First-principles data

Q: What does r2SCAN+rVV10 give for Bi3CuPr5 (P6_3/mcm)?
A: The average volume per atom is 29.6 Å³/atom.

Task: estimate the derived from AMSET without the carriers' screening of phonons (r2SCAN's bands fitted to HSE06's, with spin-orbit coupling), and from the phonons' Boltzmann equation (r2SCAN+rVV10) result for ZnCd2MgTe4 (I-4).
Answer: ZT_max (p-type, T = 900 K, κph scaled from 300 K) 0.69

Task: estimate the r2SCAN+rVV10 result for InSbTe3 (P21/m).
Answer: average volume per atom 32.3 Å³/atom

Task: estimate the DFT (r2SCAN) result for Fe5SiB2 (I4/mcm).
Answer: average volume per atom 9.8 Å³/atom